{"compound": "Sr3Pd8Zn", "space_group": "R3m", "method": "r2SCAN", "plasma frequency [eV]": 3.14, "rms Fermi velocity [×10⁵ m/s]": 3.20, "resistivity times mean free path [×10⁻¹⁶ Ω m²]": 17.9, "lowest plasma frequency [eV]": 2.88, "highest plasma frequency [eV]": 3.26, "resistivity times mean free path along best axis [×10⁻¹⁶ Ω m²]": 17.1}
{"compound": "V3O2F5", "space_group": "Immm, No. 71", "method": "r2SCAN+U", "nearest neighbours (V–O) [Å]": 1.90, "nearest neighbours (V–F) [Å]": 1.95}
{"compound": "Sb3SeS3", "space_group": "P-1", "method": "r2SCAN+rVV10", "mean Bader basin volume (Sb) [Å³]": 24.2, "mean Bader basin volume (Se) [Å³]": 34.6, "mean Bader basin volume (S) [Å³]": 28.1}
{"compound": "La2NiRh3", "space_group": "R-3m, No. 166", "method": "r2SCAN", "electrons per atom (filled shells, Rh 4d)": 8.3, "band centre from the Fermi level (filled shells, Rh 4d) [eV]": -2.44}
{"compound": "Cs2AgAmCl6", "space_group": "Fm-3m, No. 225", "method": "r2SCAN+rVV10", "nearest neighbours (Ag–Cl) [Å]": 2.68, "nearest neighbours (Am–Cl) [Å]": 2.69, "nearest neighbours (Cs–Cl) [Å]": 3.80}
{"compound": "RuIrZnGa", "space_group": "F-43m, No. 216", "method": "r2SCAN", "permittivity at 633 nm (ε1)": -1.2, "permittivity at 633 nm (ε2)": 5.9}
{"compound": "NbVAl6", "space_group": "P4/mmm, No. 123", "method": "r2SCAN", "resistivity times mean free path along worst axis [×10⁻¹⁶ Ω m²]": 98.3}
{"compound": "Sc2Ti2Ge2C", "space_group": "I4/mmm, No. 139", "method": "r2SCAN", "states at the Fermi level [per eV per atom]": 0.52}
{"compound": "MoO2F", "space_group": "Cm, No. 8", "method": "r2SCAN+U", "resistivity times mean free path along worst axis [×10⁻¹⁶ Ω m²]": 553}
{"compound": "CaCu2Si8O20", "space_group": "P-421c, No. 114", "method": "HSE06", "calculated band gap [eV]": 3.3}
{"compound": "Y5GaSe4", "space_group": "I4/m", "method": "r2SCAN", "plasma frequency [eV]": 3.80, "rms Fermi velocity [×10⁵ m/s]": 6.65, "resistivity times mean free path [×10⁻¹⁶ Ω m²]": 23.0, "lowest plasma frequency [eV]": 3.59, "highest plasma frequency [eV]": 4.18, "resistivity times mean free path along best axis [×10⁻¹⁶ Ω m²]": 19.2}
{"compound": "IrAuZn", "space_group": "P4/nmm", "method": "r2SCAN", "mean Bader charge (Ir) [e]": -0.31, "mean Bader charge (Au) [e]": -0.27, "mean Bader charge (Zn) [e]": 0.58}
{"compound": "Y2NiAuAl4", "space_group": "Amm2, No. 38", "method": "r2SCAN", "elastic constant (C44) [GPa]": 61.4, "elastic constant (C55) [GPa]": 62.5, "elastic constant (C66) [GPa]": 103}
{"compound": "HgZnTe2", "space_group": "Pmc21, No. 26", "method": "r2SCAN+rVV10 shifted to the HSE06 gap", "refractive index at 589 nm (along a)": 3.32, "refractive index at 589 nm (along b)": 3.35, "refractive index at 589 nm (along c)": 3.36}
{"compound": "KNaMnO2", "space_group": "Cccm, No. 66", "method": "r2SCAN+U", "distance to the next valence band of its spin [eV]": 0.00}
{"compound": "Ti4Zn3Sn", "space_group": "Pmma, No. 51", "method": "r2SCAN", "formation energy [eV/atom]": -0.3}